First-principles data

[r²SCAN] orthorhombic SrPbZrTiO6 (space group Pmm2): formation energy from the elements = -3.10 eV per atom
[SevenNet-0 (machine-learned potential)] YN (space group Fm-3m), (001) surface, 7.2 Å film: E_surf = 0.94 J m-2